Calculated properties

Cd2GeSe4 [I-42m] | HSE | cell volume per atom: 29.0 Å3/atom